Simulation summary

* HfO2 with the monoclinic P21/c structure, B acceptors on 6.25% of the cation sublattice, O-site vacancies (1.56%) providing charge compensation, fully relaxed, single Hf30B2O63 SQS: LDA (remark: not checked against measurements) tr(ε∞)/3 4.81
* tetragonal (P42/nmc) Hf0.5Zr0.5O2 co-doped with Gd on 3.12% and Ga on 3.12% of the cation sites, with compensating vacancies on 1.56% of the O sites, fully relaxed, single Hf15Zr15GdGaO63 SQS: HSE06 (remark: not checked against measurements; the tetragonal cell is distorted, and is tetragonal only on average) tr(ε∞)/3 4.51
* monoclinic P21/c HfO2 co-doped with Sc (6.25%) and Ta (6.25%) on the cation sublattice, fully relaxed, single Hf28Sc2Ta2O64 SQS: LDA (remark: not checked against measurements) tr(ε∞)/3 5.06
* tetragonal (P42/nmc) HfO2 with Zr on 75% of the cation sites, with the dopants filling adjacent cation planes in turn, normal to the polar phase's b axis, stress-free, Zr24Hf8O64 cell: PBEsol (remark: not checked against measurements) tr(ε∞)/3 5.49
* tetragonal (P42/nmc) ZrO2 with Gd on 6.25% of the cation sites and compensating vacancies on 1.56% of the O sites, clamped to the polar phase's (001) plane at -2% biaxial strain, in its own lowest orientation, one quasi-random Zr30Gd2O63 cell: r2SCAN+rVV10 (remark: not checked against measurements) tr(ε∞)/3 5.06
* Zn-doped tetragonal (P42/nmc) Hf0.5Zr0.5O2 with Zn on 3.12% of cation sites and compensating vacancies on 1.56% of O sites, fully relaxed, single Zr16Hf15ZnO63 SQS: r2SCAN (remark: not checked against measurements) tr(ε∞)/3 4.86
* Hf0.5Zr0.5O2 with the monoclinic P21/c structure, Ni acceptors on 9.38% of the cation sublattice, O-site vacancies (4.69%) providing charge compensation, fully relaxed, single Zr15Hf14Ni3O61 SQS: r2SCAN+rVV10 (remark: not checked against measurements) tr(ε∞)/3 4.67
* tetragonal (P42/nmc) Hf0.5Zr0.5O2 with Pb on 3.12% of the cation sites and compensating vacancies on 1.56% of the O sites, stress-free, one quasi-random Zr16Hf15PbO63 cell: HSE06 (remark: not checked against measurements; the tetragonal cell is distorted, and is tetragonal only on average; the cell is held, and may deform if free) tr(ε∞)/3 4.59
* HfO2 with the monoclinic P21/c structure, Tm acceptors on 12.5% of the cation sublattice, O-site vacancies (3.12%) providing charge compensation, fully relaxed, single Hf28Tm4O62 SQS: PBEsol (remark: not checked against measurements) tr(ε∞)/3 4.81
* ZrO2 with the monoclinic P21/c structure, Fe acceptors on 6.25% of the cation sublattice, O-site vacancies (1.56%) providing charge compensation, fully relaxed, single Zr30Fe2O63 SQS: HSE06 (remark: not checked against measurements) tr(ε∞)/3 4.53
* Ta-doped m-ZrO2 (space group P21/c), 12.5% Ta and 3.12% charge-compensating vacancies on the cation sites, fully relaxed, single Zr27Ta4O64 SQS: LDA (remark: not checked against measurements) tr(ε∞)/3 5.35
* indium and tantalum co-doped tetragonal-phase HfO2 (P42/nmc), at 3.12% and 3.12% of cation sites, respectively, fully relaxed, single Hf30InTaO64 SQS: r2SCAN (remark: not checked against measurements; the tetragonal cell is distorted, and is tetragonal only on average; the cell is held, and may deform if free) tr(ε∞)/3 4.72
* Hf0.5Zr0.5O2 with the monoclinic P21/c structure and 9.38% cationic substitution by Ce, fully relaxed, single Zr15Hf14Ce3O64 SQS: PBEsol (remark: not checked against measurements) tr(ε∞)/3 5.35
* germanium and titanium co-doped tetragonal-phase Hf0.5Zr0.5O2 (P42/nmc), at 3.12% and 3.12% of cation sites, respectively, fully relaxed, single Hf15Zr15GeTiO64 SQS: LDA (remark: not checked against measurements; the cell is held, and may deform if free) tr(ε∞)/3 5.43
* t-phase Hf0.5Zr0.5O2 (space group P42/nmc) with 6.25 cation% Ge, εxx = εyy = +2% referred to the polar phase's (111) plane, this phase's own lowest-energy orientation, one SQS realization, Hf15Zr15Ge2O64: LDA (remark: not checked against measurements; the tetragonal cell is distorted, and is tetragonal only on average) tr(ε∞)/3 5.26
* tetragonal Hf0.5Zr0.5O2 in P42/nmc with non-compensating O vacancies at 3.12% of the O sites, fully relaxed, single Hf16Zr16O62 SQS: r2SCAN (remark: not checked against measurements) tr(ε∞)/3 5.33
* tetragonal (P42/nmc) HfO2 with Y on 6.25% of the cation sites and compensating vacancies on 1.56% of the O sites, clamped to the polar phase's (001) plane at +2% biaxial strain, in its own lowest orientation, one quasi-random Hf30Y2O63 cell: r2SCAN+rVV10 (remark: not checked against measurements; the tetragonal cell is distorted, and is tetragonal only on average) tr(ε∞)/3 4.54
* Pca2_1 ZrO2:(Al,Ge) with 12.5% Al and 6.25% Ge on the cation sublattice and 3.12% charge-compensating V_O on the O sublattice, fully relaxed, single Zr26Al4Ge2O62 SQS: PBEsol (remark: not checked against measurements; the cell is held, and may deform if free) tr(ε∞)/3 5.14
* tetragonal (P42/nmc) Hf0.5Zr0.5O2 co-doped with Ga on 6.25% and Sc on 6.25% of the cation sites, with compensating vacancies on 3.12% of the O sites, fully relaxed, single Hf14Zr14Ga2Sc2O62 SQS: HSE06 (remark: not checked against measurements) tr(ε∞)/3 4.51
* HfO2 (polar orthorhombic Pca2₁) doped with Ba on 9.38% of the cation sublattice and charge-balanced by vacancies on 4.69% of O sites, fully relaxed, single Hf29Ba3O61 SQS: r2SCAN (remark: not checked against measurements; a more distorted form of the stress-free polar phase is lower) tr(ε∞)/3 4.63
* t-HfO2 (P42/nmc) with 3.12% N on the anion sites and 1.56% compensating O vacancies (per O site), variable-cell relaxation to zero stress, Hf32O61N2 supercell: HSE06 (remark: not checked against measurements; the tetragonal cell is distorted, and is tetragonal only on average) tr(ε∞)/3 4.52
* t-ZrO2 (P42/nmc) with 3.12% N on the anion sites and 1.56% compensating O vacancies (per O site), epitaxially matched to polar-phase (111) at +2% in-plane biaxial strain, oriented to minimize its own energy, Zr32O61N2 cell: r2SCAN+rVV10 (remark: not checked against measurements; the tetragonal cell is distorted, and is tetragonal only on average) tr(ε∞)/3 5.14
* ZrO2 (polar orthorhombic Pca2₁) doped with Mn on 6.25% of the cation sublattice and charge-balanced by vacancies on 3.12% of O sites, fully relaxed, single Zr30Mn2O62 SQS: HSE06 (remark: not checked against measurements) tr(ε∞)/3 4.60
* 12.5 cat.% Al-doped tetragonal (P42/nmc) HfO2 with charge-compensating vacancies on 3.12% of the oxygen sites and the dopants filling consecutive cation planes perpendicular to the c axis of the polar phase, variable-cell relaxation to zero stress, Hf28Al4O62 supercell: HSE06 (remark: not checked against measurements; the tetragonal cell is distorted, and is tetragonal only on average) tr(ε∞)/3 4.17